DFT results

AgNi2S4 (space group P2/m, monoclinic), at 9 gigapascals by DFT (r2SCAN) -> a 5.701 Å, lattice constant b 6.906 Å, c 5.968 Å, density 5.410 g/cm^3, mean NN distance 2.230 Å, shortest bond length from S to its first coordination sphere 2.169 Å
Fe2Ti3Zr6Hf3Se4 (space group P31m, trigonal) by DFT (PBEsol) -> mean atomic volume 17.8 Å^3/atom
Ba2Rh2Zn (space group R-3m) by DFT (r2SCAN) -> formation energy from the elements -0.34 eV/atom
C18H18Br2N2O2 (space group P-1) by PET-MAD-S 1.6+D3(BJ) (machine-learned potential) -> lowest zone-center optical phonon frequency (negative if imaginary) 27.73 cm-1
GaV2C (space group P63/mmc, hexagonal) by DFT (PBEsol) -> elastic constant C33 326.9 GPa, elastic constant C44 154.4 GPa, Poisson's ratio (Voigt–Reuss–Hill average) 0.213, longitudinal sound speed in the polycrystalline material 7.500 km s⁻¹, v_t (polycrystal) 4.527 km s⁻¹, Debye temperature from elastic constants 658.5 K
Al2MgCaO5 (space group Cm, monoclinic) by DFT (r2SCAN) -> CBM effective mass 0.41 m0
AgZrBa4O8 (space group Cmmm, orthorhombic) by DFT (r2SCAN) -> formation energy from the elements -2.59 eV/atom
Bi4STe5 (space group Cm, monoclinic), +1.5% [010]/[001] shear strain by rev-vdW-DF2 -> hole effective mass (harmonic mean over directions) 0.122 m0, strain energy per atom 0.583 meV atom⁻¹, shear stress 0.373 GPa
InNi2CoSb (space group P-6m2, hexagonal) by DFT (r2SCAN) -> a 4.139 Å, c 5.153 Å, density 8.967 g/cm^3, mean NN distance 2.470 Å, shortest bond length from In to its first coordination sphere 2.577 Å, maximum first-shell bond length around indium 2.734 Å
hafnium diselenide (space group R-3m, rhombohedral) by r²SCAN+rVV10 -> formation energy from the elements -1.55 eV/atom
MnNb4 (space group I4/m, tetragonal) by DFT (PBEsol) -> mean atomic volume 16.1 Å^3/atom
Hg2Cd5Se7 (space group R3m, rhombohedral) by AM05 (remark: doubtful: it includes the strain energy of another functional's geometry) -> formation energy from the elements -0.49 eV/atom
Cu6AgNi (space group P2/m, monoclinic), at 5 gigapascals by DFT (PBEsol) -> electronic DOS in a window of about ±0.2 eV centered on the Fermi energy 0.359 states/eV per atom
trigonal barium disilicide, uniaxially strained by -3% along [1-100], zero transverse strain by DFT (r2SCAN) -> mean NN distance 2.676 Å, shortest bond length from Si to its first coordination sphere 2.383 Å, maximum first-shell bond length around silicon 2.412 Å
IrCu4Ag (space group P3m1), +3% uniaxial strain along [11-20] by BEEF-vdW -> calculated E_g 0.00 eV
CTe2 (space group Cmce) by r²SCAN+D3(BJ) -> mean atomic volume 34.2 Å^3/atom
MnMg3N2O (space group P4/mmm, tetragonal) by DFT (PBEsol) -> bulk elastic modulus 129 GPa
Zn3Cd2MgTe6 (space group Cm, monoclinic) by DFT (r2SCAN) -> mean atomic volume 31.6 Å^3/atom
SrIrGe3 (space group I4mm), +1.5% uniaxial strain along [110] by vdW-DF3-opt2 -> electronic DOS in a window of about ±0.2 eV centered on the Fermi energy 0.342 states/eV per atom
rock-salt indium(III) arsenide (space group Fm-3m, cubic), at 3 gigapascals by DFT (r2SCAN) -> electronic DOS in a window of about ±0.2 eV centered on the Fermi energy 0.516 states/eV per atom, average Fermi velocity 8.174 10⁵ m/s
Cu3In2Sn3 (space group R-3m), on the lattice of Ag3In2Sn3 by hybrid DFT (HSE06) (remark: doubtful: it relaxed to a cell whose proportions differ from the given one's by over 8%) -> electronic DOS in a window of about ±0.2 eV centered on the Fermi energy 0.318 states/eV per atom
IrTlS2 (space group P63/mmc, hexagonal) by PET-OMat-S (machine-learned potential) -> Hill shear modulus 21.80 GPa, VRH Young's modulus 57.94 GPa, elastic constant C11 127.0 GPa, elastic constant C12 48.68 GPa, elastic constant C13 43.12 GPa, elastic constant C33 50.02 GPa
MoMnSe4 (space group C2/m) by rev-vdW-DF2 -> mean atomic volume 20.2 Å^3/atom
Cu2Ni9Fe (space group P4/mmm, tetragonal), uniaxial strain ε = -1.2% along [001] by DFT (PBEsol) -> electronic DOS in a window of about ±0.4 eV centered on the Fermi energy 1.177 states/eV per atom, spin polarization ratio near the Fermi energy -49.45 %, maximum local spin moment 2.713 Bohr magnetons, strain energy per atom 0.705 meV atom⁻¹, σ_uniaxial (tensile > 0) -1.786 GPa
Cd3Hg2S3Te2 (space group R3m, rhombohedral) by DFT (r2SCAN) -> elastic constant C44 11.79 GPa, Poisson's ratio (Voigt–Reuss–Hill average) 0.368, longitudinal sound speed in the polycrystalline material 3.322 km s⁻¹, v_t (polycrystal) 1.518 km s⁻¹, Debye temperature from elastic constants 165.2 K
Ca2Li5Al2 (space group P4/mmm) by DFT (r2SCAN) -> formation energy from the elements -0.01 eV/atom
Zr3O (space group P6322, hexagonal), under biaxial strain of -0.5% in the (0001) plane by DFT (PBEsol) -> electronic DOS in a window of about ±0.2 eV centered on the Fermi energy 0.706 states/eV per atom, strain energy per atom 0.706 meV atom⁻¹, average in-plane normal stress (+ tensile, − compressive) -1.272 GPa
Ga5Al3Ca2 (space group Amm2, orthorhombic), under biaxial strain of +3% in the (010) plane by DFT (PBEsol) -> mean atomic volume 20.9 Å^3/atom
Al2Cd2Se3Te2 (space group P-3m1, trigonal), under biaxial strain of -1.5% in the (0001) plane by r²SCAN0 -> calculated minimum direct band gap 2.793 eV
Al2InScN4 (space group P3m1, trigonal), uniaxial strain ε = -2% along [0001] by PBE0 -> calculated E_g 3.70 eV
FeCoSi (space group P3m1), +2% biaxial strain in the (11-20) plane by PET-OMat-S (machine-learned potential) -> strain energy per atom 8.939 meV atom⁻¹, average in-plane normal stress (+ tensile, − compressive) 6.268 GPa
CoAl6Ge2 (space group P-62m), P-62m order with 42% unlike pairs by TASK -> electronic DOS in a window of about ±0.4 eV centered on the Fermi energy 0.297 states/eV per atom